First-principles data

According to r2SCAN, Zr<sub>3</sub>Ti<sub>3</sub>C<sub>2</sub>N<sub>4</sub> (Cm, no. 8) (+1% uniaxial strain along [010]) has a longest distance from C to its first shell of neighbours of 2.308 Å and a mean transverse strain of -0.222 %.